DFT results

formula  space group  system  theory  remark  harmonic wavenumber [cm-1]
m-HfO2  -  N_{O}–H_{i}, charge 0, at a 3-fold site of O, C1 symmetry, local vibrational mode: the highest of 2, mainly a stretch of N-H  PBEsol at r2SCAN's lattice  -  3247
otherwise H-passivated Si(001)-(2×1) surface  -  band of the bend of H bonded to two Si (the lower in wavenumber of 2 such; one mode per cell) at the reacting site after the step Cl* + H* → HCl(g) (with both atoms from the first of two neighbouring top atoms that aren't dimerised (SiH-Cl and SiH-H); each site atom also has an outer H), 2.4 nm² cell  rev-vdW-DF2  the product may have lower forms  558
β-Si3N4(0001) with 6.0 NH2 and 6.0 NH per nm²  -  band of the bend of NH bonded to two Si (the highest in wavenumber of 3 such; one mode per cell) at the reacting site after the step N-H* + SiMe3Cl → N-SiMe2Cl* + CH4, 1.5 nm² cell  r2SCAN+rVV10  such values missed their lab check in r2SCAN+rVV10; the product may have lower forms  1288
InGaZnO4  P2/m  N_{O}–Si_{Ga}, Ga and Zn ordered in rows, charge 0, C1 symmetry, local vibrational mode: the 3rd highest of 4, mainly a stretch of O-Si  HSE06 at r2SCAN's lattice  its lab check passed, but had no case like this  799